Calculated properties

tantalum niobium oxide (TaNbO5) in Pmc2_1, #26, neutral missing Ta atom, calculated in a cell of 28 atoms
functional: DFT (PBEsol)
remark: doubtful
largest single-site spin moment (m_max): 1.119 μ_B

aluminum tantalum niobium oxide (Al2TaNbO8) in P2, #3
functional: DFT (PBE)
formation enthalpy: -2.88 eV/atom

molybdenum vanadium sulfide (MoVS4) in Pmma, #51, two-dimensional crystal, 2 ML
functional: DFT-LDA
mean density of states in a window of roughly ±0.2 eV centred on EF: 0.509 states/eV per atom

magnesium indium selenide (MgIn2Se4) in R-3m, #166, two-dimensional crystal, 2 ML
functional: PBE+D3(BJ)
IP: 5.30 eV

MnBiSbTe4 in R3m, #160, two-dimensional crystal, 2 ML
functional: r2SCAN+rVV10
conduction band minimum below the vacuum level: 3.98 eV

zincblende SnGe, (110) surface plane, d_slab = 11.0 Å, hydrogen termination
functional: DFT (PBEsol)
conduction band minimum below the vacuum level: 4.16 eV

SnZnSeTe in R3m, #160, neutral antisite Te on the Sn sublattice, calculated in a cell of 28 atoms
functional: PBE+D3(BJ)
average outward breathing displacement of the defect's nearest neighbours: 0.028 Å
maximum host-atom displacement Δr_max: 0.944 Å

intermetallic CsRb in P4/mmm, #123
functional: DFT (PBE)
length of lattice vector a: 5.302 Å
c-axis lattice parameter: 7.337 Å
density ρ: 1.758 g/cm³
mean nearest-neighbor separation: 5.245 Å
shortest nearest-neighbor distance: 5.245 Å